Ba$_4$CaInAl$_5$ (space group P$\bar{6}$m2); DFT-r2SCAN; absorption cross section per particle volume (C$_{abs}$/V) for a small sphere immersed in water, 400 to 700 nm: 18 μm²/μm³; absorption cross section per particle volume (C$_{abs}$/V) for a small sphere immersed in water, 700 to 1350 nm: 6.6 μm²/μm³
Tl$_2$VCl$_3$F (space group Immm); r²SCAN+U+rVV10; E(VB) − E(VB−1) in the spin channel of the valence-band maximum: 0.00 eV
RaSc2F8 (space group C2/m); DFT-HSE06; computed direct band gap: 7.93 eV; computed E$_g$^SOC: 7.93 eV; computed lowest direct bandgap including spin-orbit interaction: 7.93 eV
BiTeS (space group C2/m); r²SCAN+rVV10; density of electronic states at ε$_F$: 0.045 per eV per atom
LiMnCr$_2$F$_8$ (space group Cmm2); DFT-HSE06; computed direct band gap: 2.88 eV
La$_4$IrAg$_3$ (space group P4/mmm); DFT-r2SCAN; Drude plasma energy ħΩ_p: 3.91 eV; square root of the mean-square Fermi velocity: 4.32 ×10⁵ m/s; product of electrical resistivity ρ and carrier mean free path λ: 15.0 ×10⁻¹⁶ Ω m²; lowest free-carrier plasma energy: 3.56 eV; max. plasma freq.: 4.07 eV; ρ$_{0λ}$ along the best axis: 13.8 ×10⁻¹⁶ Ω m²
Cs$_2$Cu$_2$Br$_5$ (space group C2/m); r²SCAN+rVV10; E$_f$: -1.15 eV per atom
Tl2Mn2O7 (space group Fd-3m); r²SCAN+U; μ_0M_s: 0.57 T; vs lab value: saturation magnetisation = 0.4 T
Mg$_6$Ga$_5$Bi (space group Cmmm); DFT-r2SCAN; nearest-neighbour spacing d(Ga–Ga): 2.81 angstrom; Mg–Ga nearest-neighbor distance: 2.90 angstrom; Mg–Bi nearest-neighbor distance: 3.12 angstrom
CsZnMoF6 (space group Imma); r²SCAN+U; electron band mass: 0.59 mₑ
Li$_3$Ca$_2$NbO$_6$ (space group C2/m); DFT-r2SCAN; cell volume per atom: 11.4 Å3/atom
Rb$_4$Np$_3$PuO$_{12}$ (space group C2/m); r²SCAN+U; magnetic moment per atom: 0.00 μ_B/atom
ScPt2Si (space group Cmcm); DFT-r2SCAN; electric field gradient V$_{zz}$ at Sc: 1.27 ×10²¹ V/m²; scandium electric field gradient (EFG) asymmetry parameter: 0.72; Sc quadrupolar coupling constant C$_Q$ (absolute value): 6.77 MHz; highest pure quadrupole resonance frequency of scandium: 1.37 MHz; electric field gradient V$_{zz}$ at Si: -1.46 ×10²¹ V/m²; silicon electric field gradient (EFG) asymmetry parameter: 0.30
UPb₂SrSe₆ (space group No. 146); r²SCAN+rVV10; Pb 6s orbital occupancy per atom: 1.9; barycentre of the filled part of the Pb 6s band referenced to the valence band edge E$_v$: -6.84 eV; Pb 6p orbital occupancy per atom: 1.6; U 6d orbital occupancy per atom: 2.8; U 5f orbital occupancy per atom: 2.8; barycentre of the filled part of the U 5f band referenced to the valence band edge E$_v$: -1.04 eV
AuGe2Se2 (space group C2/m); r²SCAN+rVV10; Ge–Se nearest-neighbor distance: 2.39 angstrom; Au–Ge nearest-neighbor distance: 2.50 angstrom
Tb$_2$HfS$_5$ (space group Pnma); DFT-r2SCAN; effective electron mass in the b direction: 0.48 mₑ; electron effective mass along [001]: 0.81 mₑ; electron effective mass along the a axis: 0.99 mₑ
Ca$_8$PdN$_4$ (space group F$\bar{4}$3m); r²SCAN shifted to the HSE06 gap; long-wavelength index of refraction: 3.84; ε$_∞$: 14.7; n(589 nm): 3.61; direct absorption edge (α = 1 μm⁻¹): 0.38 eV; computed onset energy in excess of the band gap E$_g$: 0.13 eV; direct absorption edge (α = 10 μm⁻¹): 0.92 eV
Dy8Rh5C12 (space group C2/m); DFT-r2SCAN; modulus of elasticity in shear: 63.9 GPa; tensile modulus: 163 GPa; Poisson ratio (ν): 0.28; crystal density: 8.98 g/cc; bulk modulus: 119 GPa; universal elastic anisotropy index: 0.47
Hg$_2$InBr (space group Cmcm); r²SCAN+rVV10; R(450 nm): 57 %; R(550 nm): 57 %; R(633 nm): 49 %; R(650 nm): 47 %
La$_2$MgRh$_3$Ga$_4$ (space group P$\bar{4}$m2); DFT-r2SCAN; Ga 4s orbital occupancy per atom: 1.2; centroid of the occupied Ga 4s PDOS (E$_F$ = 0): -6.64 eV; Ga 4p orbital occupancy per atom: 2.1; centroid of the occupied Ga 4p PDOS (E$_F$ = 0): -2.63 eV
Pd$_4$Pt$_3$Zn (space group C2/m); DFT-r2SCAN; E$_f$: -0.18 eV per atom
Nb$_2$VRu$_5$B$_2$ (space group P4/mbm), 99Ru nuclear gamma resonance (NGR) spectrum; DFT-r2SCAN; average Mössbauer isomer shift (IS) referenced to ruthenium metal: -0.07 mm/s
YNbRh$_2$Bi$_2$ (space group Pmn2$_1$); DFT-r2SCAN; E$_f$: -0.66 eV per atom
CaMgAu$_2$Al$_2$ (space group P$\bar{3}$m1); DFT-r2SCAN; Ca 3d contribution to N(E$_F$) in states per eV per Ca atom: 0.37; Au 5d contribution to N(E$_F$) in states per eV per Au atom: 0.065; Al 3p contribution to N(E$_F$) in states per eV per Al atom: 0.52